Computed values

formula & space group & method & remark & highest phonon wavenumber at q = 0 (without LO–TO splitting) [cm⁻¹] \\
\hline
hexagonal La-Rh-Cu-In compound La$_3$Rh$_2$CuIn$_3$ & No. 189 & PBEsol & without LO-TO splitting & 174 \\